Task: estimate the PW6B95-D3(BJ)//ωB97X-D3(BJ) result for the gas-phase reaction HfCl4 + Si(OOH)(OSiH3)3 → Hf(OOSi(OSiH3)3)Cl3 + HCl (second reactant: a molecular model of a hydroperoxide; surface modeled: silica) (remark: not checked against measurements; another of the model's groups binds in the highest saddle, which may lie too low).
Answer: ΔH‡(298 K) relative to separated reactants on the singlet surface -30.9 kJ mol⁻¹

Task: estimate the ωB97M(2)//PBE0-D3(BJ) result for the gas-phase reaction MoCpMe(CO)3 + NH3 → MoCp(NH2)(CO)3 + CH4 (remark: not checked against measurements; the barrier from the reactants' complex may be much higher).
Answer: one-step enthalpic barrier at 298 K, measured from the isolated reactants 238.1 kJ mol⁻¹

Q: What does r²SCAN-D4//PBE0-D3(BJ) give for the gas-phase reaction SiI3N(CH3)2 → SiIN(CH3)2 + I2 (remark: the same calculation in ωB97M-V missed its lab check on main-group barriers; the saddle lies below the separated products; the program warned about an electronic state)?
A: The ΔH‡ at 298 K for one step is 235.1 kJ mol⁻¹.

Q: What does PBE0-D3(BJ) give for the gas-phase reaction GaMe2Et → GaHMe2 + C2H4 (remark: the same calculation in ωB97M-V missed its lab check)?
A: The enthalpy of activation, ΔH‡, at T = 298 K for one step is 144.2 kJ mol⁻¹ and the molar entropy of activation for one step at 298 K and 1 bar is -27 J/(mol K).

Q: What does r²SCAN-D4//ωB97X-D3(BJ) give for the gas-phase addition MoO2F2 + SiH4 → Mo(SiH3O)(OH)F2 (remark: not checked against measurements)?
A: The ΔH‡(298 K) relative to separated reactants on the singlet surface is 146.4 kJ mol⁻¹.

Q: What does r²SCAN+rVV10//PBE0-D3(BJ) give for the gas-phase reaction CH3CH(CH3)NH2 → CH3CHCH2 + NH3 (remark: the same calculation in ωB97M-V missed its lab check on main-group barriers)?
A: The ΔH‡ at 298 K for one step is 275.1 kJ mol⁻¹.

Task: estimate the rev-vdW-DF2//PBE0-D3(BJ) result for the gas-phase reaction CH3C(CH2)OH → CH2CCH2 + H2O (remark: the same calculation in ωB97M-V missed its lab check on main-group barriers).
Answer: ΔH‡ at 298 K for one step 297.4 kJ mol⁻¹

Task: estimate the PBE0-D3(BJ) result for the gas-phase reaction P(OEt)3 → P(OH)(OEt)2 + C2H4 (remark: not checked against measurements).
Answer: enthalpy of activation, ΔH‡, at T = 298 K for one step 242.3 kJ mol⁻¹ and molar entropy of activation for one step at 298 K and 1 bar -3 J/(mol K)

Task: estimate the CCSD(T)//PBE0-D3(BJ) result for the gas-phase reaction SiH3(NsBu2) + H2O → SiH2(NsBu2)(OH) + H2 (remark: not checked against measurements; the barrier from the reactants' complex may be much higher).
Answer: one-step enthalpic barrier at 298 K, measured from the isolated reactants 139.4 kJ mol⁻¹

Q: What does PW6B95-D3(BJ)//ωB97X-D3(BJ) give for the gas-phase reaction MoOF4 + SiH(NH2)3 → MoH(O)F3 + SiF(NH2)3 (second reactant: a molecular model of a hydride on nitride; surface modeled: silicon nitride) (remark: not checked against measurements; another of the model's groups binds in the highest saddle, which may lie too low)?
A: The ΔH‡(298 K) relative to separated reactants on the singlet surface is 3.4 kJ mol⁻¹.

Task: estimate the r²SCAN-D4//PBE0-D3(BJ) result for the gas-phase reaction Ti(C5Me5)(OMe)3 → Ti(C5Me5)H(OMe)2 + HCHO (remark: not checked against measurements; the saddle lies below the separated products).
Answer: enthalpy of activation, ΔH‡, at T = 298 K for one step 212.9 kJ mol⁻¹

Task: estimate the r²SCAN-D4//ωB97X-D3(BJ) result for the gas-phase silylation Al(CH3CH(CH3)O)(CH3)2 + SiH4 → Al(SiH3)(CH3)2 + CH3CH(CH3)OH (remark: not checked against measurements; the saddle lies below the separated products).
Answer: ΔH‡(298 K) relative to separated reactants on the singlet surface 98.4 kJ mol⁻¹

Q: What does ωB97M-V//PBE0-D3(BJ) give for the gas-phase reaction Ag(Me-amd) + H2O → Ag(OH) + HMe-amd (Me-amd: N,N'-dimethylacetamidinato) (remark: not checked against measurements; the saddle lies below the separated products; the reactants first form a complex; the barrier from the reactants' complex may be much higher)?
A: The one-step enthalpic barrier at 298 K, measured from the isolated reactants is -63.0 kJ mol⁻¹, the single-step Gibbs energy of the transition state relative to separated reactants at 298 K and 1 bar is -16 kJ mol⁻¹, the single-step Gibbs energy of the transition state relative to separated reactants at 500 K and 1 bar is 17 kJ mol⁻¹ and the single-step Gibbs energy of the transition state relative to separated reactants at 700 K and 1 bar is 50 kJ mol⁻¹.

Q: What does PBE0-D3(BJ)//ωB97M-V give for the gas-phase reaction GaI3 + NH3 → GaI2(NH2) + HI (remark: not checked against measurements; the saddle lies below the separated products; the barrier from the reactants' complex may be much higher)?
A: The one-step enthalpic barrier at 298 K, measured from the isolated reactants is 60.1 kJ mol⁻¹.

Task: estimate the r²SCAN+rVV10//PBE0-D3(BJ) result for the gas-phase reaction HCOOH → CO2 + H2 (remark: the same calculation in ωB97M-V missed its lab check on main-group barriers).
Answer: ΔH‡ at 298 K for one step 261.3 kJ mol⁻¹

Q: What does ωB97M-V//ωB97X-D3(BJ) give for the gas-phase reaction Si(CH3)3(OCH3) + SiH3NHSiH3 → Si(CH3)3(N(SiH3)2) + CH3OH (second reactant: a molecular model of an imide bridge; surface modeled: silicon nitride) (remark: not checked against measurements)?
A: The ΔH‡(298 K) relative to separated reactants on the singlet surface is 154.9 kJ mol⁻¹.

Task: estimate the ωB97M(2)//ωB97M-V result for the gas-phase reaction CoHI → Co + HI (remark: not checked against measurements; the saddle lies below the separated products; spin-orbit coupling is treated only roughly).
Answer: enthalpy of activation, ΔH‡, at T = 298 K for one step 205.2 kJ mol⁻¹

Q: What does ωB97M-V//ωB97X-D3(BJ) give for the gas-phase reaction Hf(CH3)2Cp2 + Si(OH)(OSiH3)3 → Hf(OSi(OSiH3)3)(CH3)2Cp + CpH (second reactant: a molecular model of a lone silanol; surface modeled: silica) (remark: not checked against measurements; part of the path wasn't followed, so the barrier may be higher)?
A: The ΔH‡(298 K) relative to separated reactants on the singlet surface is 53.3 kJ mol⁻¹.

Q: What does PBE0-D3(BJ)//ωB97X-D3(BJ) give for the gas-phase abstraction reaction of IrH(CO)4 with OH to give Ir(CO)4 and H2O (remark: the same calculation in ωB97M-V missed its lab check on activation energies; strong spin-orbit coupling is left out)?
A: The enthalpy of activation at 298 K (doublet pathway, from separated reactants) is -10.4 kJ mol⁻¹.

Task: estimate the PBE0-D3(BJ)//ωB97X-D3(BJ) result for the gas-phase oxidative addition Ru(chd)(CO)2 + SiH2Cl2 → Ru(SiH2Cl)(chd)Cl(CO)2 (chd: 1,3-cyclohexadiene) (remark: the same calculation in ωB97M-V missed its lab check on activation energies; part of the path wasn't followed, so the barrier may be higher).
Answer: ΔH‡(298 K) relative to separated reactants on the singlet surface -19.8 kJ mol⁻¹

Q: What does PBE0-D3(BJ)//ωB97X-D3(BJ) (ωB97X-V for some structures) give for the gas-phase oxidative addition MoCp(CO)(NO) + CH3OH → MoH(CH3O)Cp(CO)(NO) (remark: the same calculation in ωB97M-V missed its lab check on activation energies)?
A: The ΔH‡(298 K) relative to separated reactants on the singlet surface is -16.4 kJ mol⁻¹.

Task: estimate the ωB97M-V//ωB97X-D3(BJ) result for the gas-phase silylation Ru(EtCp)(dmpd) + SiH4 → Ru(EtCp)(SiH3) + Hdmpd (Hdmpd: 2,4-dimethyl-1,3-pentadiene, dmpd: 2,4-dimethylpentadienyl) (remark: not checked against measurements; the saddle lies below the separated products).
Answer: ΔH‡(298 K) relative to separated reactants on the singlet surface 28.7 kJ mol⁻¹

Q: What does r²SCAN-D4//PBE0-D3(BJ) give for the gas-phase reaction PtHMe(cod) → Pt(cod) + CH4 (cod: 1,5-cyclooctadiene) (remark: not checked against measurements; the saddle lies below the separated products)?
A: The enthalpy of activation, ΔH‡, at T = 298 K for one step is 119.3 kJ mol⁻¹.

Q: What does ωB97M-V//PBE0-D3(BJ) give for the gas-phase reaction GeH3(NH2) → GeH2 + NH3 (remark: not checked against measurements)?
A: The enthalpy of activation, ΔH‡, at T = 298 K for one step is 238.3 kJ mol⁻¹, the Gibbs free energy of activation at 298 K and 1 bar (one step) is 237 kJ mol⁻¹, the Gibbs free energy of activation at 500 K and 1 bar (one step) is 237 kJ mol⁻¹ and the Gibbs free energy of activation at 700 K and 1 bar (one step) is 237 kJ mol⁻¹.